First-principles data

We ran mBJ on γ-HAlO2 in #36 (remark: doubtful) and found that its direction-averaged hole mass mh (harmonic mean) is 1.380 m0.
We ran LDA on ZrTiO4 in Cm (+0.8% uniaxial strain along [010]) (remark: doubtful) and found that its direction-averaged hole mass mh (harmonic mean) is 6.438 m0.
When ZnCd5S6 in #146 is calculated with PBEsol, the direction-averaged hole mass mh (harmonic mean) is 0.334 m0.
When AlSb in F-43m is calculated with mBJ, the direction-averaged hole mass mh (harmonic mean) is 0.224 m0. Experimentally, it has a hole mass of 0.4 m_e.
We ran LDA on LiInPCl in R3m (remark: doubtful) and found that its direction-averaged hole mass mh (harmonic mean) is 0.316 m0.
When MoWS2Se2 in #187 (uniaxial strain ∥ [1-100]: +0.75%) is calculated with PBE+D3(BJ), the direction-averaged hole mass mh (harmonic mean) is 0.740 m0, the total energy per atom referenced to zero strain is 0.664 meV/atom and the σ (uniaxial, tension positive) is 1.520 GPa.
When CdLi2SiTe4 in #82 (shear strain of +6.75% between the [100] and [001] directions) is calculated with PBE, the direction-averaged hole mass mh (harmonic mean) is 0.411 m0, the total energy per atom referenced to zero strain is 7.036 meV/atom and the τ is 1.058 GPa.
When SiAs2O7 in #176 is calculated with revTPSS, the direction-averaged hole mass mh (harmonic mean) is 2.901 m0.
When SnGe3Se3Te in #6 (uniaxial strain ∥ [010]: +0.75%) is calculated with rev-vdW-DF2, the direction-averaged hole mass mh (harmonic mean) is 0.322 m0, the total energy per atom referenced to zero strain is 0.203 meV/atom and the σ (uniaxial, tension positive) is 0.344 GPa.
When Al5P2As3 in #160 is calculated with LDA, the direction-averaged hole mass mh (harmonic mean) is 0.285 m0.
We ran PW91 on Sn2MgCd3O8 in #6 ((100) in-plane biaxial strain of -1%) (remark: doubtful) and found that its direction-averaged hole mass mh (harmonic mean) is 2.846 m0.
We ran MS2 on HfLaNO2 in #51 (at the lattice parameters of LaTiNO2) and found that its direction-averaged hole mass mh (harmonic mean) is 0.545 m0.